DFT results

Within ωB97M-V/SMD//B3LYP-D4, the wet-etch step in which aqueous OH⁻ and N(CH3)4⁺ together break the Si-N bond of the SiCN model Si(CH3)2(NH2)-NHSiH3 (3 further explicit waters, etchant at 1 mol/L, its parts already together, associative path) (remark: this method missed its lab check; ωB97M-V's Si-N barriers are far below those from measured etch rates) is found to have a free energy of activation ΔG_act (25 °C, max. rise from reactants or any prior minimum) of 79.5 kJ mol⁻¹ and a log10 of the reaction rate per bond in 1/s from the Eyring equation at 25 °C with the preassociated etchant complex at 1 M of -1.1.
Within RPBE//rev-vdW-DF2, the reaction AlH3(N(CH3)3)* → AlH2(N(CH3)3)* + H* on Al-terminated RuAl(100) precovered with 2.5 (EtCp) per nm² (1.61 nm² cell) (remark: the layer rearranges into a higher form than its reference, and a lower one may exist; the search may have missed a lower arrangement of the layer; any barrier to entering the layer is left out) is found to have an ETS relative to the gas-phase reactant of 1.63 eV.
Fluorine substituting for oxygen complexed with gallium substituting for aluminum (FO–GaAl) in θ-alumina (space group C2/m) (charge 0, spin 1/2, on the Al site with 4 O at a mean 1.77 Å and the O site with 3 Al at a mean 1.83 Å, about Cs symmetry, nucleus: O with 3 Al at 1.73 to 1.88 Å, 4.11 Å from the atom with the most spin) was studied in r2SCAN on HSE06 geometries (remark: this charge is never the stable one), where its oxygen-17 quadrupole coupling constant (QCC) equals 2.51 MHz and its Voronoi atomic spin population ρ equals 0.005 electrons.
Scandium substituting for magnesium complexed with a magnesium-site vacancy (ScMg–VMg) in rocksalt magnesium oxide (charge +1, spin 1, about C2v symmetry, nucleus: Mg with 6 O at 2.06 to 2.12 Å, 2.12 Å from the atom with the most spin) was studied in hybrid DFT (HSE06) (remark: HSE06, which gave the structure, may spread the hole too far; the isotropic part lacks core polarization), where its ²⁵Mg principal hyperfine coupling constant of smallest magnitude equals 1.74 MHz, its ²⁵Mg A-tensor eigenvalue ranked second by absolute value equals 1.79 MHz and its largest-magnitude ²⁵Mg A-tensor eigenvalue equals 2.07 MHz.
The reaction CH3* + H* → CH2* + H2(g) (elimination from an adsorbed fragment; the group's H leaves with the other site's H) at two bonded surface atoms (Si-CH3 and C-H) on otherwise H-terminated 4H-SiC(11-20) (1.07 nm² cell) was studied in r2SCAN+rVV10 (remark: its k-points omit Γ, so the gap may be too wide; the path's product lies well above the lowest), where its post-reaction HOMO level of the slab relative to E_vac (any gaseous by-product removed) equals -5.43 eV and its energy of the slab's lowest unoccupied state relative to the vacuum level after reaction and removal of any gas-phase product equals -3.64 eV.
Fluorine substituting for oxygen complexed with fluorine substituting for oxygen (FO–FO) in rutile titanium dioxide (charge +1, spin 1/2, about C1 symmetry, nucleus: O with 3 Ti at 1.88 to 2.03 Å, 2.03 Å from the atom with the most spin) was studied in DD-PBE0 on HSE06 geometries (remark: this charge is never the stable one; the sign means little, as η is near 1), where its oxygen-17 quadrupole coupling constant (QCC) equals 1.15 MHz.
Within hybrid DFT (HSE06), yttrium substituting for calcium complexed with a calcium-site vacancy (YCa–VCa) in α-calcium fluoride (in its lowest form at each charge) (remark: not checked against measurements) is found to have a lowest principal elastic dipole moment at charge -1 and EF = Ev (positive sign: defect expands the lattice) of 5.4 eV, a median eigenvalue of Pij for q = -1 and EF = Ev (positive = lattice expansion) of 5.6 eV and a largest elastic dipole eigenvalue at charge -1, Fermi energy at the valence-band maximum (positive if the lattice expands) of 6.2 eV.
the reaction Cu(acac)2* + H* → Cu(acac)* + Hacac* on Al-terminated θ-CuAl2(001) precovered with 16.4 H per nm² (1.83 nm² cell, Hacac: acetylacetone (enol), acac: acetylacetonate) was studied in RPBE//rev-vdW-DF2 (remark: the surface itself rearranges; the layer rearranges into a higher form than its reference, and a lower one may exist; may include a further rebuilding of the surface; only an estimate, as no saddle converged; further bonds break past the saddle), where its reaction barrier referenced to the separately adsorbed reactants equals 1.90 eV.
An ordered monolayer of the thiol C6H6S (R-SH → RS* + H*, R = phenyl, H* on a surface anion) on adsorbate-free wurtzite-structure ZnO(10-10) was studied in rev-vdW-DF2 (remark: this kind of calculation missed its lab check), where its grafting density giving the lowest per-molecule energy (of 2.39, 2.98 and 3.98) equals 2.39 molecules/nm².
the pre-reaction complex of the gas-phase oxidative addition RhCl(PF3) + HF → RhHClF(PF3) (triplet) was studied in r2SCAN-D4//ωB97X-D3(BJ) (remark: not checked against measurements), where its enthalpy relative to the separated reactants at 298 K equals -49.8 kJ mol⁻¹.
An O atom (bonded to 2 Ga and 2 Zn; 3.98 Å from the defect) at interstitial H (charge -1; as a hydroxyl; nearest metals Zn at 2.3 Å, Zn at 2.4 Å, Zn at 2.6 Å, Ga at 2.8 Å and Ga at 3.5 Å) in amorphous In-Ga-Zn oxide (In:Ga:Zn = 1:2:1) was studied in DFT (r2SCAN) (remark: not checked against measurements; a learned potential made the glass; metals trap two of the electrons, and in HSE06 such forms are almost never as stable as charge +1; includes a lasting rearrangement of the glass; without the cell's charged background, about 0.2 eV higher per unit of positive charge; with the core hole its sign may differ), where its initial-state oxygen 1s core-electron binding energy minus its mean value in the film without defects equals 0.39 eV and its change in the atom's initial-state O 1s binding energy on introducing the defect equals -0.13 eV.
Within DFT (r2SCAN), Si at the Σ5 (001) twist grain boundary in fcc Al (most stable site, one solute atom per 0.80 nm²) is found to have a shortest Si–Al interatomic distance involving the solute of 2.56 Å and a Voronoi volume of the Si solute of 16.2 Å³.
the first intermediate in the cleavage of the Si–Ge bond of the SiGe cluster model Si(GeH3)(SiH3)(OH)-GeH3 by HF2⁻ in water (3 further explicit waters, etchant at 1 mol/L, associative path; at this point: adduct) was studied in ωB97M-V/SMD//B3LYP-D4, where its Wiberg bond order (WBO) of the silicon–germanium bond to the leaving group equals 0.71, its q_IAO(central Si) equals 0.86 e, its IAO-derived partial atomic charge on the Ge being displaced equals -0.02 e and its Wiberg bond order of the new Si–F bond equals 0.37.
the aqueous cleavage of the Si-C bond of SiF3-C≡CH (a cluster model of a low-k film, as made or after a plasma) by OH⁻ (3 further explicit waters, etchant at 1 mol/L, an alternative to the lowest path found, associative path) was studied in PBE0-D3(BJ)/SMD//B3LYP-D4 (remark: this method missed its lab check; rough, as a constrained structure stands in for a saddle), where its free energy of activation ΔG_act (25 °C, max. rise from reactants or any prior minimum) equals 83.6 kJ mol⁻¹.
N on Si's site with added H near the interface of nitrided SiO2 on Si(001) (7.6 Å into the Si from interface 1) was studied in hybrid DFT (HSE06) (remark: one site in one model; the passivant doesn't stay bonded at the defect; not checked against measurements), where its E_bind (EF at Si VBM, relative to interstitial H at 8.6 Å depth in Si, positive = bound) equals 1.16 eV, its Eb (relative to H_i at 8.6 Å depth in Si, EF = EV + Eg/2 of Si, positive if bound) equals 2.11 eV and its binding energy relative to interstitial H at a depth of 8.6 Å in the Si (positive if bound) with the Fermi level at the Si conduction band minimum equals 1.77 eV.
Sr on Hf's site next to Ta on Hf's site in HfO2 (space group Pca21) (charge -2, spin 1/2, about C1 symmetry, nucleus: Sr with 8 O at 2.27 to 3.05 Å, part of the defect, 3.7 Å from the atom with the most spin) was studied in PBEsol on HSE06 geometries (remark: the electron may be partly the host's own; the isotropic part lacks core polarization), where its isotropic ⁸⁷Sr hyperfine coupling constant equals -0.08 MHz and its ⁸⁷Sr anisotropic hyperfine coupling b (A∥ = a + 2b) equals -0.10 MHz.